DFT results

1. wurtzite AlN with Ca on 16.7% of the cation sites and Zr on 16.7% of the cation sites, (0001) film at +1% biaxial strain, one quasi-random Al32Ca8Zr8N48 cell, lowest unconstrained path found for polarization reversal in 48 formula units: HSE06 on r²SCAN+rVV10 geometries calculated E_gap (at the transition state) 3.08 eV
2. zinc-blende InP [F-43m], N on P's site next to interstitial H, charge +1, C3v symmetry, local vibrational mode: the 3rd highest of 4, 2-fold degenerate: DFT (r2SCAN) change in harmonic wavenumber upon deuteration at the defect's H site -19.3 cm⁻¹, harmonic isotopic frequency ratio ω_H/ωD (D substituted for the H atom of the defect) 1.049, harmonic ¹⁴N → ¹⁵N isotope shift for the defect N atom -12.0 cm⁻¹
3. one-electron reduction of [WOCl₂(OH)(H₂O)₂] to [WCl₂(OH)₂(H₂O)₂] in water with uptake of one H⁺: r²SCAN-D4/SMD//B3LYP-D4 with 12 explicit outer waters (remark: the method's mean absolute error on like measurements is 0.30 V) standard potential E° vs. SHE -0.76 V
4. first transition state in the aqueous oxidation of the Si-C bond of Si(OH)2F-CH3 (a cluster model of a low-k organosilicate) by HO2⁻, 3 further explicit waters, etchant at 1 mol/L, multistep oxidation; at this point: Si-O forms: B3LYP-D4/C-PCM length of the Si–C bond to the leaving group 1.858 Å, abs(ν_imag) 125 cm⁻¹, silicon–oxygen separation along the forming bond 2.348 Å, angle between the forming bond and the leaving-group bond 82 °